Calculations on PtIrGeSi (Pmn2₁) with r²SCAN yield a density of electronic states g(E) within roughly 0.2 eV on either side of the Fermi level of 0.131 states/eV per atom.

Calculations on SnCdO₂ (P4/nmm) (at 1.5 GPa) with GGA-PBEsol yield a density of electronic states g(E) within roughly 0.2 eV on either side of the Fermi level of 0.191 states/eV per atom.

Calculations on MoWNb₂ (Pmm2) (at 4 GPa) with GGA-PBE yield a density of electronic states g(E) within roughly 0.2 eV on either side of the Fermi level of 0.604 states/eV per atom.

Calculations on Nb₄AsP₃ (Cm) (+1.6% biaxial strain in the (100) plane) with GGA-PBEsol (remark: doubtful) yield a density of electronic states g(E) within roughly 0.2 eV on either side of the Fermi level of 0.161 states/eV per atom.

With PBE+D3(BJ), we obtain for AlCuTe₂ (Amm2) a density of electronic states g(E) within roughly 0.2 eV on either side of the Fermi level of 0.237 states/eV per atom and an average electron speed at the Fermi level of 8.742 10⁵ m/s.

Calculations on NiAgIn4 (I422) (+0.5% biaxial strain in the (001) plane) with r²SCAN yield a density of electronic states g(E) within roughly 0.2 eV on either side of the Fermi level of 0.443 states/eV per atom, a ΔE vs. the undeformed cell of 0.448 meV/atom and a half-trace of the in-plane stress tensor (compression negative) of 0.700 GPa.

Calculations on WNbS₂Te₂ (P3m1) (+1.5% uniaxial strain along [11-20]) with PBE+D3(BJ) yield a density of electronic states g(E) within roughly 0.2 eV on either side of the Fermi level of 0.640 states/eV per atom, a ΔE vs. the undeformed cell of 1.764 meV/atom and a uniaxial stress σ (positive in tension) of 1.984 GPa.

With r²SCAN, we obtain for Al (Fm3̄m) a density of electronic states g(E) within roughly 0.2 eV on either side of the Fermi level of 0.360 states/eV per atom.

Calculations on IrRu (P4/mmm) with r²SCAN yield a density of electronic states g(E) within roughly 0.2 eV on either side of the Fermi level of 0.882 states/eV per atom and an average electron speed at the Fermi level of 6.984 10⁵ m/s.

With GGA-PBEsol, we obtain for Zn₂La (Imma) (at 6 GPa) a density of electronic states g(E) within roughly 0.2 eV on either side of the Fermi level of 0.606 states/eV per atom.

With GGA-PBE, we obtain for Ni₃Pd₃PtFe (P4̄m2) (+1.5% shear strain between [001] and [100]) a density of electronic states g(E) within roughly 0.2 eV on either side of the Fermi level of 1.256 states/eV per atom, a spin polarization near the Fermi level of -68.10 %, a maximum local spin moment of 3.149 μB, a ΔE vs. the undeformed cell of 0.806 meV/atom and a τ_shear of 1.286 GPa.

Calculations on RuMo (P4/mmm) with r²SCAN yield a density of electronic states g(E) within roughly 0.2 eV on either side of the Fermi level of 1.019 states/eV per atom and an average electron speed at the Fermi level of 6.164 10⁵ m/s.